Computed values

compound; space group; theory; remark; magnetic moment [Bohr magnetons per atom]
intermetallic YAg2Ga; Pmma; r²SCAN; -; 0.00
copper nickel telluride Cu3NiTe8; P-3m1; r2SCAN+rVV10; -; 0.00
Ba16Cu7LaO48TaTe7; P2/m; r2SCAN+U; the magnetic order is undecided; 0.01
potassium calcium niobium oxide KCa2Nb3O10; P21; r²SCAN; -; 0.00
Zr3Ta6C8; P-31m; r²SCAN; -; 0.00
sodium fluoride NaF2; Pnnm; HSE; the magnetic order is undecided; 0.33
Al12As23Ga11Ge2; P3m1; r2SCANh; -; 0.00
hafnium aluminum silicide Hf2AlSi3; Amm2; r²SCAN; -; 0.00
calcium copper beryllium oxide Ca3Cu12BeO16; Fmm2; HSE; -; 0.00
AlGeSe3; R-3; HSE06+D3; -; 0.00
lithium molybdenum selenide LiMoSe2; P-1; HSE06+D3; -; 0.00
tantalum vanadium telluride TaV3Te2; C2/m; GGA-PBEsol; -; 0.00
Po2Sc; P-3m1; vdW-DF-cx; -; 0.00
CsF6PbSrTl; Cmcm; PBE0; -; 0.00
H8La3Na11O6; Cmmm; HSE; -; 0.00
Hf4PdAu; P4/mmm; r²SCAN; -; 0.00